Simulation summary

Calculations on ordered Ge₀.₉Si₀.₁ (space group I-4m2) (biaxial ε∥ = +1.2%, (001) plane) with GFN1-xTB (tight binding) yield a volume of 24.4 Å³ per atom.

With DFT (PBEsol), we obtain for Au₃AsS₃ (space group R3c) a lowest optical phonon at the zone centre (negative if imaginary) of 29.04 cm⁻¹, a mean electronic relative permittivity of 12.00 and a long-wavelength refractive index (mean over directions) of 3.465.

With DFT (PBE), we obtain for AlI₃O₉ (space group P6₃) a volume of 14.8 Å³ per atom.

Calculations on Co₃Au₃Sn₂ (space group P-6m2) (biaxial ε∥ = -1.5%, (0001) plane) with PET-OMat-S (machine-learned potential) yield a volume of 16.2 Å³ per atom.

With PBE+D3(BJ), we obtain for BiAsSe₂Te (space group R3m) a mean electron mass of 0.12 electron masses.

Calculations on ordered BaPd₂P₀.₅As₁.₅ (space group P4mm) with PET-OMat-S (machine-learned potential) yield a bulk modulus of 59 GPa.

Calculations on AlInN2 (space group P4/mmm) with DFT (PBE) yield a hole mass (harmonic mean over directions) of 0.429 m_e.

Calculations on ordered WGe₀.₅Si₁.₅ (space group Cmmm) with PET-OMAD-S (machine-learned potential) yield a volume of 13.8 Å³ per atom.

With DFT (PBE), we obtain for 4H-SiC (initial space group P63mc) an energy relative to the R3m structure of 0.24 meV/atom.

Calculations on ordered Sn₀.₂₅Ge₀.₇₅S₀.₅Se₀.₅ (space group Pm) (biaxial ε∥ = +0.8%, (001) plane) with rVV10 yield a longest distance from Sn to its first shell of neighbours of 2.847 Å and a strain normal to the (001) plane of -0.485 %.

Calculations on beta-Ga₂O₃ (space group C2/m) (ε_[010] = +1%, uniaxial) with GFN1-xTB (tight binding) yield an energy relative to the unstrained cell of 0.527 meV/atom and a uniaxial stress, positive in tension of 1.507 GPa.

With DFT (PBE), we obtain for a nanosheet of ordered Bi₂S₁.₅Se₁.₅ an electron affinity of 5.23 eV.